Relaxed structures from a DFT study of interstitial O near the interface of Al2SiO5 on GaN(0001)

They can include metastable forms and reference structures, such as a clean host or a free molecule. Learned potentials proposed many of the starting structures, and made any amorphous part.

A periodic cell (Al60Ga150H8N150O153Si30, charge -2), relaxed in HSE06:
551
Lattice="11.037 11.47 0 -11.92 11.47 0 0.5053 -0.5656 23.5528" pbc="T T T"
N -0.246 4.731 0.026
N -6.498 6.288 0.023
N 4.939 6.318 0.025
N -4.258 8.559 0.027
N 0.986 10.17 0.026
N -2.11 10.868 0.05
N -8.311 12.399 0.04
N 0.514 1.655 0.089
N 2.73 3.979 0.128
N -3.355 5.54 0.129
N -1.186 7.841 0.093
N 7.219 8.611 0.083
N -10.46 10.138 0.063
N 9.396 10.882 0.119
N -1.654 19.375 0.126
N -3.891 17.07 0.2
Ga -3.463 12.216 0.427
Ga 4.967 12.997 0.424
Ga 3.62 7.582 0.542
Ga -5.622 9.823 0.517
Ga 8.04 12.194 0.533
Ga -6.498 12.956 0.456
Ga 4.043 15.99 0.524
Ga 3.177 18.988 0.518
Ga -3.856 3.728 0.55
Ga -1.575 6.005 0.648
Ga -4.774 6.795 0.639
Ga 5.843 9.858 0.564
Ga -8.642 10.562 0.604
Ga 2.808 10.594 0.566
Ga 1.784 13.667 0.604
Ga -1.233 14.52 0.611
Ga -4.323 15.218 0.569
Ga -7.382 16.003 0.611
Ga 0.951 16.74 0.559
Ga -0.742 2.992 0.689
Ga 1.459 5.318 0.676
Ga 0.581 8.371 0.666
Ga -2.561 9.081 0.688
Ga -11.791 11.375 0.741
Ga -0.346 11.425 0.672
Ga -9.637 13.671 0.713
Ga -2.083 17.526 0.68
Ga -5.26 18.321 0.68
Ga 0.152 19.796 0.687
Ga -3.012 20.58 0.765
N -3.447 12.167 2.446
N 4.962 12.937 2.427
N -3.869 3.737 2.519
N -7.86 7.567 2.528
N 3.613 7.59 2.548
N -5.625 9.883 2.501
N 5.841 9.902 2.534
N 2.757 10.641 2.535
N 8.035 12.169 2.506
N -6.507 12.92 2.461
N -4.314 15.221 2.547
N 4.067 15.961 2.518
N 0.992 16.755 2.542
N -0.769 2.983 2.625
N 1.446 5.31 2.619
N -1.633 6.043 2.601
N -4.746 6.807 2.599
N 0.564 8.357 2.6
N -2.533 9.108 2.615
N -8.709 10.626 2.562
N -0.348 11.4 2.601
N -9.609 13.672 2.636
N 1.85 13.668 2.554
N -1.221 14.463 2.578
N -7.396 15.983 2.581
N -2.099 17.537 2.627
N -5.211 18.303 2.633
N 0.122 19.813 2.615
N -11.814 11.385 2.656
N -2.984 20.59 2.677
Ga -6.534 6.283 3.143
Ga -5.19 11.66 3.143
Ga 5.391 14.708 3.143
Ga -2.557 2.475 3.187
Ga 2.77 4.007 3.213
Ga -0.318 4.775 3.236
Ga -3.423 5.527 3.181
Ga 4.936 6.309 3.193
Ga 1.886 7.09 3.245
Ga -1.204 7.836 3.228
Ga -4.319 8.599 3.187
Ga 7.142 8.616 3.228
Ga -7.385 9.338 3.16
Ga 4.074 9.368 3.178
Ga -10.46 10.12 3.244
Ga 1.001 10.147 3.221
Ga -2.128 10.912 3.192
Ga 9.355 10.912 3.244
Ga 6.266 11.679 3.161
Ga -8.249 12.401 3.193
Ga 3.204 12.421 3.158
Ga 0.093 13.189 3.22
Ga -2.996 13.941 3.154
Ga -6.072 14.7 3.163
Ga 2.307 15.464 3.16
Ga -0.768 16.244 3.198
Ga -3.882 17.008 3.2
Ga 1.446 18.518 3.207
Ga 0.549 1.704 3.267
Ga -1.647 19.308 3.255
N -2.547 2.472 5.141
N -3.422 5.526 5.14
N -6.528 6.29 5.114
N -4.312 8.603 5.143
N -7.395 9.357 5.128
N 4.07 9.371 5.146
N -5.186 11.66 5.115
N 6.275 11.669 5.128
N 3.194 12.416 5.13
N -2.984 13.938 5.123
N -6.078 14.705 5.128
N 5.395 14.705 5.109
N 2.306 15.46 5.128
N 0.55 1.704 5.208
N 2.754 3.996 5.17
N -0.325 4.764 5.179
N 4.943 6.302 5.152
N 1.871 7.077 5.191
N -1.207 7.842 5.177
N 7.149 8.612 5.176
N -10.481 10.131 5.188
N 0.992 10.14 5.175
N -2.104 10.901 5.151
N 9.365 10.908 5.183
N -8.272 12.41 5.154
N 0.107 13.175 5.175
N -0.77 16.234 5.15
N -3.874 17.004 5.159
N 1.43 18.531 5.156
N -1.653 19.315 5.196
Ga -4.765 6.808 5.744
Ga 0.099 -0.081 5.827
Ga 2.326 2.213 5.811
Ga -0.785 2.981 5.797
Ga -3.881 3.742 5.761
Ga 4.523 4.515 5.777
Ga 1.443 5.281 5.799
Ga -1.656 6.047 5.771
Ga 6.709 6.812 5.773
Ga -7.834 7.569 5.766
Ga 3.646 7.588 5.8
Ga 0.557 8.363 5.822
Ga -2.548 9.116 5.785
Ga 8.92 9.115 5.795
Ga -5.637 9.876 5.766
Ga 5.825 9.887 5.798
Ga -8.708 10.626 5.804
Ga 2.756 10.642 5.816
Ga -0.341 11.399 5.821
Ga -3.424 12.169 5.784
Ga 8.035 12.173 5.798
Ga -6.509 12.93 5.774
Ga 4.945 12.936 5.776
Ga 1.874 13.688 5.802
Ga -1.222 14.453 5.779
Ga -4.309 15.207 5.761
Ga 4.067 15.982 5.756
Ga 0.996 16.742 5.776
Ga -2.095 17.508 5.767
Ga 0.126 19.813 5.81
N -0.781 2.976 7.748
N -3.879 3.734 7.713
N 4.513 4.512 7.731
N 1.444 5.277 7.746
N -1.645 6.043 7.713
N -4.764 6.81 7.697
N 6.708 6.808 7.723
N -7.841 7.573 7.711
N 3.65 7.579 7.744
N -2.541 9.11 7.743
N 8.92 9.113 7.74
N -5.64 9.882 7.719
N -3.409 12.168 7.742
N 8.042 12.17 7.747
N -6.519 12.939 7.725
N 4.93 12.937 7.727
N -1.211 14.451 7.733
N -4.306 15.202 7.717
N 4.058 15.986 7.713
N 0.997 16.75 7.72
N -2.083 17.507 7.707
N 0.081 -0.083 7.783
N 2.314 2.205 7.779
N 0.569 8.372 7.777
N 5.823 9.884 7.754
N -8.722 10.629 7.766
N 2.748 10.632 7.787
N -0.343 11.393 7.792
N 1.867 13.682 7.775
N 0.13 19.831 7.756
Ga -0.325 4.763 8.347
Ga -3.429 5.534 8.293
Ga -4.32 8.594 8.345
Ga -5.186 11.67 8.341
Ga -3.862 17.005 8.294
Ga -1.653 19.304 8.318
Ga 0.533 1.698 8.393
Ga -2.549 2.479 8.384
Ga 2.762 4.001 8.389
Ga -6.533 6.298 8.357
Ga 4.947 6.288 8.392
Ga 1.892 7.069 8.374
Ga -1.205 7.83 8.351
Ga 7.152 8.592 8.364
Ga -7.395 9.333 8.386
Ga 4.067 9.344 8.434
Ga -10.492 10.145 8.424
Ga -2.111 10.883 8.426
Ga 9.339 10.883 8.418
Ga 6.264 11.682 8.365
Ga -8.26 12.402 8.395
Ga 3.191 12.407 8.436
Ga 0.093 13.183 8.417
Ga -2.965 13.954 8.384
Ga -6.078 14.725 8.365
Ga 5.377 14.721 8.356
Ga 2.3 15.483 8.396
Ga -0.755 16.232 8.356
Ga 1.444 18.525 8.376
Ga 0.992 10.154 8.477
N -3.407 5.534 10.216
N -3.84 17.016 10.215
N -1.636 19.302 10.235
N -0.309 4.748 10.295
N -6.538 6.299 10.299
N 4.941 6.258 10.345
N 1.899 7.054 10.3
N -1.175 7.803 10.286
N -4.332 8.587 10.287
N 7.143 8.575 10.307
N -7.393 9.313 10.327
N -5.182 11.698 10.269
N 6.254 11.713 10.291
N -6.081 14.744 10.316
N 5.37 14.737 10.297
N -0.744 16.229 10.299
N 1.432 18.527 10.311
N 0.523 1.686 10.363
N -2.533 2.492 10.35
N 2.748 3.986 10.36
N 4.069 9.306 10.388
N -10.514 10.187 10.413
N -2.139 10.875 10.409
N 9.294 10.88 10.388
N -8.248 12.396 10.368
N 3.184 12.393 10.413
N 0.081 13.183 10.383
N -2.946 13.974 10.35
N 2.276 15.496 10.356
N 0.978 10.174 10.493
Ga -1.655 6.029 10.839
Ga -4.759 6.785 10.847
Ga -2.072 17.53 10.804
Ga 2.309 2.186 10.902
Ga -3.895 3.79 10.874
Ga 1.439 5.296 10.92
Ga 6.726 6.773 10.867
Ga 0.578 8.321 10.921
Ga -5.632 9.894 10.909
Ga 5.843 9.891 10.912
Ga -6.476 12.944 10.937
Ga -4.297 15.274 10.872
Ga 0.106 19.812 10.875
Ga -0.77 2.994 10.958
Ga 4.507 4.507 11.033
Ga -2.56 9.029 10.979
Ga 8.918 9.03 10.985
Ga -8.683 10.587 11.001
Ga 11.032 11.398 11.029
Ga -3.453 12.197 10.959
Ga 7.983 12.192 10.995
Ga 4.942 12.958 10.977
Ga 1.856 13.708 10.963
Ga -1.192 14.5 11.04
Ga 4.057 16.017 10.97
Ga 0.965 16.784 11.03
Ga -7.856 7.545 11.057
Ga 3.64 7.521 11.094
Ga -0.409 11.438 11.087
Ga 2.81 10.589 11.15
H -2.464 8.688 12.463
H -2.8 20.221 12.478
O -4.603 6.395 12.617
O 6.036 10.331 12.624
O -5.535 10.374 12.634
O -2.102 17.248 12.624
O -5.078 17.814 12.638
O -3.938 3.793 12.726
O -1.687 5.6 12.672
O 0.935 8.123 12.72
O -4.27 15.298 12.735
O 0.281 19.765 12.675
O 2.296 1.939 12.779
O 1.205 5.406 12.811
O -8.308 10.348 12.771
O -3.538 12.528 12.839
O -6.378 13.307 12.802
O 4.972 13.281 12.84
O 1.806 13.621 12.822
O 3.751 15.878 12.769
O 3.062 18.673 12.837
O -0.32 3.106 12.859
O 4.144 4.112 12.89
O 3.567 7.021 12.856
O 3.234 10.349 12.922
O 10.606 11.814 12.894
O 7.875 12.536 12.876
O -0.794 14.665 12.929
O 0.659 16.959 12.941
O -0.788 11.874 12.952
Al -0.314 4.785 13.431
Al 0.622 1.705 13.5
Al -3.288 5.381 13.508
Al -4.723 13.735 13.454
Al 6.626 13.713 13.494
Al -3.648 16.927 13.466
Al -7.985 13.65 13.591
Al 2.146 6.617 13.741
Al 0.197 13.307 13.665
Al -0.939 16.334 13.655
Al 3.406 13.577 13.775
Al 1.801 18.04 13.795
Al -2.383 11.589 13.864
Al 9.025 11.611 13.916
O -3.366 10.048 14.011
Si 6.447 9.995 14.11
O 8.148 10.014 14.058
Si -5.041 10.06 14.104
Si 0.063 20.312 14.141
Al -5.093 7.034 14.209
Al 6.327 6.958 14.233
Si 0.491 8.724 14.156
O -10.294 10.32 14.347
Si -8.703 10.7 14.251
Si 3.976 16.187 14.328
Si 4.244 4.715 14.42
O -1.053 8.807 14.385
Si 2.775 10.701 14.424
O 1.266 10.069 14.495
O -3.336 6.965 14.568
O -5.541 8.616 14.568
O 5.901 8.555 14.552
O -8.1 12.181 14.616
O -3.825 18.449 14.578
O 2.843 12.253 14.677
O -2.645 16.009 14.665
O -1.405 20.232 14.688
O 5.553 5.508 14.81
O -5.832 5.602 14.8
O -2.688 4.417 14.869
Al 8.827 8.549 14.949
Al -2.684 8.57 14.854
O 1.107 7.425 15.003
O 3.858 14.742 15.003
O 0.935 19.138 14.99
O 2.954 5.506 15.087
O -4.707 13.89 15.138
O -7.907 14.673 15.093
O 2.63 16.933 15.051
O 0.889 1.64 15.164
O -0.223 5.137 15.196
O -5.45 11.14 15.216
O 6.022 11.05 15.209
O 6.681 13.829 15.172
O 0.318 13.325 15.348
O -2.265 12.057 15.473
O 9.327 12.176 15.492
O -0.625 16.97 15.473
O -8.099 10.1 15.687
O 3.476 10.237 15.879
Si -1.618 4.637 15.97
Si -2.107 16.409 16.145
Al -6.834 11.46 16.153
Al 0.072 6.718 16.376
O -3.048 9.001 16.438
Al 0.117 18.306 16.395
Al 1.074 0.665 16.516
O 8.477 9.175 16.486
Si 6.12 13.833 16.648
Si -5.15 13.913 16.644
Al 5.094 11.058 16.671
O -1.262 3.257 16.784
O -6.64 13.148 16.789
Al -8.363 13.984 16.78
O 1.896 3.478 16.923
O -1.655 5.974 16.928
O -10.682 10.433 16.885
O 0.675 10.82 16.924
Al 0.578 12.709 16.927
Al 2.744 16.642 16.879
O -2.692 17.667 16.919
Al 2.794 5.122 16.971
O 4.993 12.768 16.993
Al 9.037 12.836 17.026
O -1.897 15.105 17.014
O -0.333 8.253 17.084
Al -2.637 12.148 17.087
O -9.157 12.357 17.133
Al -8.842 10.485 17.312
O 5.826 15.281 17.282
O -5.214 15.363 17.281
O 1.386 6.16 17.421
Al 2.556 10.714 17.418
O 1.409 17.683 17.375
O -0.637 19.463 17.447
O 3.788 17.963 17.473
Al 0.349 3.117 17.602
O -4.135 12.994 17.63
O 7.405 13.271 17.621
O 4.063 3.98 17.723
O 3.751 6.64 17.71
O 6.47 6.916 17.696
O 2.211 12.437 17.736
O -0.043 1.298 17.844
Si 0.308 9.498 17.807
O -4.556 6.674 17.867
Si 8.102 9.734 17.902
O 6.51 10.192 17.923
O -7.187 10.74 17.902
Si -3.304 9.217 17.973
O 0.664 14.295 17.987
Si 0.001 20.772 18.038
O 1.909 9.064 18.085
O -1.162 12.647 18.08
O 3.205 15.326 18.067
O -9.377 9.003 18.243
O 4.124 10.659 18.215
O 8.959 11.188 18.207
Al -3.739 18.306 18.178
Al -2.849 6.453 18.273
O -4.841 9.402 18.281
O -2.696 10.76 18.26
Al 2.267 7.367 18.449
Al -1.01 14.54 18.392
Si -5.996 6.784 18.507
Al 2.385 18.817 18.539
Si 5.149 6.891 18.567
Al -6.31 15.592 18.61
Al 2.232 13.915 18.685
Al 4.906 15.417 18.723
O -2.59 8.071 18.848
O 8.345 8.482 18.897
O 0.038 3.987 19.055
Al -6.245 9.826 19.074
O -2.482 5.031 19.23
O -6.89 8.082 19.163
Al 5.302 9.919 19.189
O -0.328 10.002 19.168
O -0.67 21.62 19.196
Al 10.336 11.614 19.253
O -2.037 2.354 19.394
O 4.786 8.244 19.397
Al -1.414 11.291 19.371
O -3.54 17.016 19.385
Al -4.305 13.303 19.504
Al 7.231 13.33 19.477
O -2.7 14.309 19.502
O -0.929 16.014 19.481
O 4.929 16.996 19.546
Si -1.468 3.897 19.622
O 5.29 5.595 19.574
O -5.705 14.336 19.665
O 5.741 14.278 19.827
Si -2.505 15.971 19.924
O 1.655 18.295 19.974
O 2.052 6.997 20.074
O -4.68 11.672 20.069
O 7.019 11.764 20.228
O 2.438 13.692 20.398
O -6.168 9.956 20.902
O -0.675 0.829 20.956
O 5.45 10.075 20.99
O -1.556 12.036 20.956
O -1.114 3.711 21.249
O -5.254 7.448 21.297
O -8.592 8.958 21.348
O 2.928 9.201 21.343
O -3.511 9.665 21.265
O -10.04 11.113 21.315
O 1.096 11.098 21.279
O 7.484 13.885 21.324
O -0.389 14.085 21.298
O 1.525 2.557 21.37
O 2.39 4.733 21.351
O -2.092 7.175 21.377
O 6.317 7.526 21.374
O 8.105 9.787 21.431
Si -4.724 10.704 21.363
O -4.152 13.655 21.362
O 1.61 16.099 21.367
O -2.519 18.76 21.358
O -4.374 4.821 21.511
Al -5.916 5.743 21.53
O 0.37 6.011 21.535
Si 2.367 6.37 21.523
Al 4.582 8.495 21.506
O 0.24 8.597 21.48
Si 6.87 10.79 21.492
Al -2.303 13.766 21.534
O -7.254 14.045 21.46
Si 6.073 14.789 21.527
O 4.442 15.392 21.508
O -2.255 15.71 21.519
Al -0.292 15.852 21.526
Si 1.834 17.758 21.485
O -0.272 20.248 21.505
Al -1.87 2.102 21.597
Al 5.604 5.927 21.559
O 3.998 6.745 21.554
Al -6.913 8.359 21.554
Si -5.632 14.446 21.554
Al 2.798 14.837 21.627
O -5.309 16.014 21.55
O -0.081 17.677 21.56
O 3.505 18.062 21.554
Al 0.583 4.205 21.677
Al -3.616 7.974 21.673
Al 7.917 8.089 21.729
Al 0.156 12.474 21.674
Al 0.936 0.976 21.785
Al 3.136 3.214 21.837
Si -9.939 9.603 21.847
Si 1.472 9.633 21.795
Si -0.6 7.276 21.893
Si -1.059 18.901 21.937
H 3.582 11.811 22.504
H -1.601 10.24 22.584
H -7.875 11.839 22.576
H -2.962 5.014 22.66
H 9.893 10.231 22.655
H -3.353 16.486 22.733
N -4.743 11.083 23.17
N 6.774 11.142 23.259
N 5.916 14.212 23.334
N 2.304 6.545 23.41
N 1.852 17.978 23.408
N -1.952 1.913 23.479
N -6.858 8.737 23.483
N 4.624 8.785 23.479
N 3.671 11.856 23.52
N 0.522 12.61 23.534
N -2.447 13.436 23.453
N -5.579 14.177 23.452
N 2.755 14.831 23.531
N -0.306 15.723 23.539
